First-principles data

1. non-crystalline In–Ga–Zn oxide with [In]:[Ga]:[Zn] = 2:1:1, 18 Zn atoms, defect-free, quenched sample 4: r²SCAN (remark: not checked against measurements; a learned potential made the glass) site-averaged Zn 1s binding energy shift ΔE_B neglecting final-state effects for the 12 atoms with a first coordination shell of 4 O, relative to the overall Zn average 0.00 eV, site-averaged Zn 1s binding energy shift ΔE_B neglecting final-state effects for the 6 atoms with a first coordination shell of 5 O, relative to the overall Zn average 0.00 eV
2. a-InGaZnO4 (cooling rate 270 K/ps), 24 Zn atoms, defect-free, quenched sample 5: r²SCAN (remark: not checked against measurements; a learned potential made the glass) site-averaged Zn 1s binding energy shift ΔE_B neglecting final-state effects for the 21 atoms with a first coordination shell of 4 O, relative to the overall Zn average 0.02 eV, site-averaged Zn 1s binding energy shift ΔE_B neglecting final-state effects for the 3 atoms with a first coordination shell of 5 O, relative to the overall Zn average -0.16 eV